First-principles data

Formula & Space group & Case & Theory & Remark & γ_surf [J/m2] \\
\hline
rhombohedral Ga2Al3As3Sb2 & R3m, No. 160 & (11-20) face, 4.2 Å thick & GGA-PBEsol & - & 0.5 \\
MoPt2-type VPt2 & Immm & (001) surface, 8.4 Å film & GGA-PBEsol & - & 2.6 \\
MoSi2-type Hf2Cu & - & (100) face, 4.7 Å thick & GGA-PBEsol & - & 2.2 \\
tetragonal K2RbCl3 & I4/mmm, No. 139 & (110) face, 9.5 Å thick & PET-MAD-S 1.6+D3(BJ) (machine-learned potential) & - & 0.2 \\
GeSiO4 & P-421m & (001) surface, 5.6 Å film & GGA-PBEsol & - & 1.3 \\
TiCoCuAl & Pmm2 & (110) surface, 4.4 Å film & GGA-PBEsol & - & 1.7 \\
ScInN2 & R-3m & (11-20) surface, 8.1 Å film & GGA-PBEsol & - & 2.3 \\
CuAl2-type Ta2Ni & I4/mcm & (101) surface, 5.8 Å film & PET-OMat-S (machine-learned potential) & - & 2.7 \\
β-BeO & - & (100) face, 11.5 Å thick & WC & doubtful: it includes the strain energy of another functional's geometry & 1.4 \\
chalcopyrite MgGeP2 & - & (110) face, 4.1 Å thick & GGA-PBEsol & doubtful: it includes the strain energy of another functional's geometry & 0.7 \\
monoclinic Cr3Se4 & C2/m, No. 12 & (001) face, 5.7 Å thick & MACE-MPA-0 (machine-learned potential) & - & 0.6 \\
rhombohedral ordered Sc0.5Al0.5N & R3m, No. 160 & (11-20) face, 6.6 Å thick & BLYP & doubtful: it includes the strain energy of another functional's geometry & 1.2 \\
tetragonal ThGe2 & I41/amd, No. 141 & (110) face, 7.1 Å thick & r²SCAN+SOC & doubtful: it includes the strain energy of another functional's geometry & 0.9 \\
beta-Ga2O3 & C2/m, No. 12 & (100) face, 18.2 Å thick & GGA-PBEsol & doubtful: it includes the strain energy of another functional's geometry & 0.7 \\
ScInGa2O6 & P-3m1 & (10-10) surface, 5.7 Å film & GGA-PBE & doubtful: it includes the strain energy of another functional's geometry & 0.8 \\
rhombohedral Ga2S3 & R-3, No. 148 & (11-20) face, 9.3 Å thick & PET-OMat-S (machine-learned potential) & doubtful: the cells may differ in a second way, such as a distortion that only some of them made, so their differences needn't come from the stated change & -0.1 \\
rock-salt ScN & - & (001) face, 6.8 Å thick & r²SCAN+D3(BJ)-ATM & - & 1.6 \\
monoclinic IrCu5 & C2/m, No. 12 & (100) face, 12.5 Å thick & PET-OMat-S (machine-learned potential) & - & 1.6 \\
tetragonal NiAgIn4 & I422, No. 97 & (100) face, 13.3 Å thick & GGA-PBEsol & - & 0.7 \\
CoPtNi2Si4 & P21/m & (001) surface, 7.7 Å film & GGA-PBEsol & - & 1.8 \\
rock-salt ZrN & Fm-3m, No. 225 & (001) face, 6.9 Å thick & GGA-PBE & - & 1.4 \\
MgHgZnTe3 & P3m1 & (11-20) surface, 9.0 Å film & PBE+D3(BJ) & doubtful: it includes the strain energy of another functional's geometry & 0.4 \\
rhombohedral CsICl2 & R-3m, No. 166 & (11-20) face, 12.0 Å thick & PBE+D3 & doubtful: it includes the strain energy of another functional's geometry & 0.2 \\
trigonal LaYO3 & P-3m1, No. 164 & (11-20) face, 3.8 Å thick & r²SCAN+D3(BJ)-ATM & - & 1.2 \\